Calculated properties

gas-phase conversion of TaI5 to Ta(SiHCl2)I4 via silylation by SiH2Cl2 with release of HI by ωB97M-V//ωB97X-D3(BJ) (remark: not checked against measurements) → Δ_rH(298 K) 83.1 kJ/mol, Gibbs free energy of reaction at 100 °C and 1 bar 88.2 kJ/mol, Gibbs free energy of reaction at 200 °C and 1 bar 89.7 kJ/mol, Gibbs free energy of reaction at 300 °C and 1 bar 91.1 kJ/mol, Gibbs free energy of reaction at 400 °C and 1 bar 92.5 kJ/mol
the gas-phase addition MoO2Br2 + HCl → MoO(OH)Br2Cl by r²SCAN-D4//ωB97X-D3(BJ) (remark: not checked against measurements) → Δ_rH(298 K) 0.2 kJ/mol